DFT results

B2GP-PLYP-D3(BJ)//ωB97X-D3(BJ) run on the gas-phase dissociation SnCl2(NCMe) → SnCl(NCMe) + Cl, NCMe: acetonitrile (remark: not checked against measurements) finished: bond dissociation energy at 0 K = 4.05 eV
collision-limit rate theory on PBE0-D3(BJ)//ωB97X-D3(BJ) run on gas-phase protolysis Rh(acac)(cod) + CH3OH → Rh(CH3O)(cod) + Hacac, Hacac: acetylacetone (enol), acac: acetylacetonate, cod: 1,5-cyclooctadiene (remark: the same calculation in ωB97M-V missed its lab check on rates; no saddle was found, and the real rate may be far lower) finished: log10 of an upper bound on the rate constant in cm³ molecule⁻¹ s⁻¹ (100 °C, high-pressure limit) = -25.5, log10 of an upper bound on the rate constant in cm³ molecule⁻¹ s⁻¹ (200 °C, high-pressure limit) = -21.7, log10 of an upper bound on the rate constant in cm³ molecule⁻¹ s⁻¹ (300 °C, high-pressure limit) = -19.3, log10 of an upper bound on the rate constant in cm³ molecule⁻¹ s⁻¹ (400 °C, high-pressure limit) = -17.6
ωB97X-D3(BJ) run on reactant complex of the gas-phase reaction Ru(EtCp)2 + C6H5OH → Ru(OC6H5)(EtCp) + EtCpH, singlet; second reactant: a molecular model of a phenolic hydroxyl; surface modeled: an oxidised carbon mask, or a resist; EtCpH: 1-ethylcyclopentadiene finished: entropy at 298 K and 1 bar relative to the separated reactants = -169.9 J/(mol K), total Hirshfeld charge on the first reactant's atoms = 0.06 e
rev-vdW-DF2 run on the reaction Pt(MeCp)* + H* → Pt* + MeCpH* on Si-terminated PtSi(011) (axes b < a < c), MeCpH: 1-methylcyclopentadiene (remark: this method missed its lab check; the saddle is only one stage's, and another may be higher; DFT didn't follow the whole path; the saddle is mainly another motion than the bond's breaking) finished: activation barrier from the separately adsorbed reactants = 1.70 eV
PBE0-D3(BJ)/SMD//B3LYP-D4 with no outer waters and a literature proton hydration energy run on aqueous deprotonation with ligand loss [Fe(C2H7O7P2)(OH)(H2O)4]⁺ → [Fe(C2H6O7P2)(OH)(H2O)3] + H2O + H⁺, ligand, in any protonation state: 1-hydroxyethane-1,1-diphosphonate (remark: the same calculation in ωB97M-V/SMD missed its lab check; the method's mean absolute error on like measurements is 4.1 log units) finished: pKa at 25 °C = -1.1
transition-state theory on r2SCAN+rVV10 run on clean W(110) surface, reaction Hf(NMe2)4 → C8H23HfN4* + H* (by C-H scission; Hf(NMe2)4 = tetrakis(dimethylamido)hafnium) at a full inhibitor layer of trichloro(propyl)silane (bound by Si(nPr)Cl3 → SiC3H7* + 3 Cl*; 1.3 per nm²), 1.48 nm² supercell, gas pressure 10 Pa (remark: not checked against measurements; the inhibitors move aside, over an unknown barrier; with estimated vibrations) finished: log10 of the prefactor of the reaction from the adsorbed state in s⁻¹ (250 °C) = 13.1, log10 of the rate constant of the reaction from the adsorbed state in s⁻¹ (250 °C) = 2.8
HSE06 hybrid DFT run on monoclinic zirconium dioxide [P2_1/c], interstitial arsenic (As_i), at the lowest point of the migration energy curve (remark: not checked against measurements) finished: relaxation volume (charge -1, Fermi level at the valence band top) = 10.3 Å³, relaxation volume (charge -1, Fermi level at the conduction band bottom) = 10.9 Å³
HSE06-D3//r2SCAN+rVV10 run on BCl3 adsorbed on Si(100)-(2×1) with one NH2 and one H per dimer, all NH2 on the same side of the row, adsorbed without dissociation, 0.85/nm² (remark: not checked against measurements) finished: adsorption energy (negative if bound) = -1.65 eV
harmonic transition-state theory on rev-vdW-DF2 run on elementary step *AlH2(Me-amd) → *AlH2 + *Me-amd on Ir(111), Me-amd: N,N'-dimethylacetamidinate (remark: this method missed its lab check on barriers) finished: log10 of the reaction probability per collision from the gas (300 °C) = 0.0
r2SCAN+rVV10 run on LaLuO3 in the hexagonal 4H structure, fully relaxed (remark: not checked against measurements; the 4H hexagonal cell is probably only metastable; the 4H hexagonal cell's phonons weren't tested) finished: energy relative to the perovskite phase = 685.7 meV per formula unit
HSE06 ΔSCF on r2SCAN+rVV10 geometries run on bare α-Al2O3(0001), surface Al atom (bonded to 3 O, and to As of the adsorbate; 0.2 Å above the adsorbate-free surface's top heavy atom) beside intact adsorbed AsH3, coverage 0.73 per nm² (remark: its lab check passed, but had no case like this) finished: core-level Al 2p3/2 binding-energy shift (relative to the substrate's own line) = -0.14 eV
PBE0-D3(BJ)//ωB97X-D3(BJ) run on gas-phase dissociative electron attachment e⁻ + RuMeCl3 → RuMeCl2⁻ + Cl (remark: not checked against measurements; a ground state's spin is unsure) finished: thermochemical threshold energy at 0 K = 0.14 eV
r2SCAN-D4//ωB97X-D3(BJ) run on dissociative electron attachment to gas-phase GeH2(OH)2 producing GeH2(OH)⁻ and OH (remark: not checked against measurements) finished: thermochemical threshold energy at 0 K = 2.66 eV
rev-vdW-DF2//r2SCAN+rVV10 run on bare TiN(100) slab, reaction MoCl5 → MoCl5* (between the inhibitors) at a full inhibitor layer of methanethiol (bound by MeSH → CH3S* + ½ H2; 6.2 per nm²), lateral cell area: 1.78 nm² (remark: not checked against measurements; its electronic state is in doubt; the adsorbed precursor is ionized, so this holds only at about one per cell; the top may be a constrained point on the way into the layer) finished: activation barrier (from the adsorbed state) = 0.35 eV
one-shot HSE06 on r2SCAN+rVV10 orbitals and geometries run on a free-standing (100) film of 6 cation layers cut from monoclinic (P21/c) Hf0.5Zr0.5O2, Hf and Zr in alternate planes, 2×1 cell, bare (remark: this method missed its lab check; the k-mesh can miss a band edge) finished: ionisation energy (from the bulk band edge, mean of both faces) = 8.57 eV
HSE06 + transition-state theory with a kT/h prefactor run on an O vacancy near the interface of amorphous Al2O3 on amorphous SiO2, 2.6 Å into the amorphous Al2O3 from interface 1, total charge +1, reaction: H in the O vacancy → the vacancy + H on a nearby anion (remark: one path at one site in one model; the products have a lower arrangement; not checked against measurements) finished: log10 of the zero-point-corrected reverse rate per second (at 125 °C) = 7.3, log10 of the zero-point-corrected reverse rate per second (at 400 °C) = 9.8
r2SCAN meta-GGA run on α-quartz silica, silicon monovacancy neighboring a hafnium dopant on a silicon site (VSi–HfSi), charge 0, atom: O with 1 Si at 1.60 Å and 1 Hf at 2.05 Å, 1.7 Å from the defect finished: Bader charge of O (ground state) = -1.48 e, change in the Bader charge of O (from the perfect crystal) = 0.14 e
DFT-LDA run on Ge-doped polar orthorhombic (Pca2_1) ZrO2 with Ge on 3.12% of the cation sites and uncompensated vacancies on 1.56% of the O sites, zero stress, single Zr31GeO63 SQS, homogeneous polarization switching via Pbcm, O ions crossing the cation planes (remark: the same calculation in r2SCAN+rVV10 missed its lab check; real films switch at far lower fields) finished: intrinsic coercive field from the path's steepest slope (forward) = 13.4 MV/cm, intrinsic coercive field from the path's steepest slope (backward) = 13.4 MV/cm
DD-RSH-CAM run on diamond-cubic germanium [Fd-3m], niobium on a lattice site (NbGe) (remark: an unsure finite-size correction; a charge may not be stable; unreliable, as a larger cell changes the relaxation energy greatly; this method missed its lab check on levels) finished: mean phonon energy (hole capture at charge -1) = 20 meV
r2SCAN + Boltzmann transport with a constant mean free path run on delta-NbNi3, geometry optimized at the r²SCAN level, axis convention a < c < b (remark: this method missed its lab check; so anisotropic that a polycrystal's value can lie far from the mean) finished: apparent carrier density from the size of the mean Hall coefficient at 295 K = 3.36 ×10²² cm⁻³, Hall mobility at 295 K per nm of mean free path = 1.39 cm²/(V s)
r2SCAN ΔSCF run on underdense amorphous InGaZnO4 of density 5.53 g/cm³, O atom (neighbours Zn at 1.88 Å (which has 2 O), Zn at 1.89 Å (4 O), In at 2.14 Å (5 O); 3.3 Å from the defect) at an O vacancy (charge 0; the missing O was bonded to 2 In, 1 Ga and 1 Zn; nearest metals Zn at 1.5 Å, Ga at 1.6 Å, In at 2.3 Å, In at 2.6 Å and Zn at 3.8 Å) (remark: not checked against measurements; a learned potential made the glass) finished: core-level O 1s binding-energy shift (relative to its element's mean in the defect-free film) = -0.42 eV
r2SCAN+rVV10 run on single Rh atom on unsupported 1H-phase WS2 monolayer with one W atom removed, at its most stable site finished: distance from the sheet's mid-plane = 0.22 Å, Bader charge of Rh = 0.36 e, Hirshfeld moment of Rh = 0.11 μB, net spin moment = 1 μB, shortest Rh-S distance = 2.28 Å, shortest Rh-W distance = 2.83 Å
B2GP-PLYP-D3(BJ)//ωB97X-D3(BJ) run on dissociative attachment (e + WO → W⁻ + O, gas phase) (remark: not checked against measurements; includes a large, rough spin-orbit shift; a ground state's spin is unsure) finished: thermochemical threshold energy at 0 K = 6.62 eV
scalar-relativistic r2SCAN run on isolated neutral Zn–Rh atom pair, lowest state found, V(r)/(Z_1Z_2e²/4πε_0r) (remark: not checked against measurements) finished: screening function (0.3 Å apart) = 0.131, screening function (0.35 Å apart) = 0.103, screening function (0.4 Å apart) = 0.0814, screening function (0.45 Å apart) = 0.0659, screening function (0.5 Å apart) = 0.0534, screening function (0.6 Å apart) = 0.0333
r2SCAN meta-GGA run on Mo at the (21-31) twin boundary in hcp Ru, one solute atom per 0.93 nm² (remark: not checked against measurements; the host has moments that may be an artifact) finished: free-surface segregation energy from a substitutional site in bulk Ru (negative if bound) (solute at its most stable site on either fracture surface) = -0.33 eV
r2SCAN+rVV10 run on Zr adsorbed on free-standing single-layer 2H-WS2 (remark: such values missed their lab check) finished: transition level above valence band (+2/+1) = 0.10 eV, transition level below conduction band (+2/+1) = 1.87 eV, transition level relative to the vacuum level (+2/+1) = -5.85 eV
r2SCAN meta-GGA run on amorphous In-Ga-Zn oxide (In:Ga:Zn = 3:1:1), In atom (bonded to 6 O; 3.61 Å from the defect) at interstitial H (charge -1; as a hydroxyl; nearest metals In at 2.5 Å, Zn at 2.7 Å, In at 2.7 Å, In at 2.8 Å and Zn at 3.1 Å) (remark: such values missed their lab check, which had only other elements; a learned potential made the glass; it may ionize in a larger cell; metals trap two of the electrons, and in HSE06 such forms are almost never as stable as charge +1) finished: quadrupole coupling C_Q of ¹¹⁵In = -136 MHz, field-gradient asymmetry η = 0.86
a collision-limit estimate on ωB97M-V//PBE0-D3(BJ) run on gas-phase reaction TaCl2(OiPr)3 → TaCl2(OiPr)2 + OiPr (remark: not checked against measurements) finished: log10 of an upper bound on the high-pressure rate constant in s⁻¹ (200 °C) = -26.1, log10 of an upper bound on the high-pressure rate constant in s⁻¹ (300 °C) = -17.9, log10 of an upper bound on the high-pressure rate constant in s⁻¹ (400 °C) = -12.1
r2SCAN+rVV10//rev-vdW-DF2 run on SiOC(CH3)(CHC(CH3)(O)) adsorbed on Ru/Si-terminated CsCl-type RuSi(110) (remark: the same calculation in rev-vdW-DF2 missed its lab check) finished: formation energy (against CH4(g), H2O(g), SiH4(g) and H2(g)) = 4.63 eV
transition-state theory on r2SCAN+rVV10 run on organosilicate glass (SiCOH) with one methyl group to each Si (modelled as Si22C22O33H66), reaction Si-CH3 + NH3 → Si-NH2 + CH4 of one molecule with one Si-CH3 bond, at one 1.84 Å bond picked for a low transition state, with the attacked Si bonded to 3 O and 1 C, and the leaving C to 3 H and 1 Si at angles of 110°, 111° and 113° to the bond (remark: not checked against measurements; the glass is a bond-switching model; may be several orders of magnitude too high; no tunnelling or back reaction) finished: log10 of the rate constant in s⁻¹ (once the molecule is beside the bond, 25 °C) = -21.3, log10 of the rate per bond in s⁻¹ (in equilibrium with the gas at 1 bar, 25 °C) = -26.5
HISS run on self-localized holes in the peroxide configuration (q = +2) in an amorphous In-Ga-O network with 1 In to every 1 Ga, residing within a few Å of an O atom with states at the top of the valence band, original first shell: In at 2.04, 2.10 and 2.11 Å (remark: a learned potential made the glass; not checked against measurements, and a related check on crystals missed; one site in one model) finished: transition level below conduction band (+2/0) = 2.15 eV, transition level above valence band (+2/0) = 1.36 eV
HSE06 hybrid DFT run on O vacancy plus added NH near the interface between amorphous HfO2 and the amorphous In2O3 beneath it, d_int = 1.3 Å (in a-In2O3, from interface #1) (remark: one site in one model; shallow levels aren't counted; the passivant doesn't stay bonded at the defect; includes a wider rearrangement of the stack) finished: stable charge with the Fermi level at the VBM of amorphous In2O3 = 4 e, stable charge with the Fermi level at the CBM of amorphous In2O3 = 0.00 e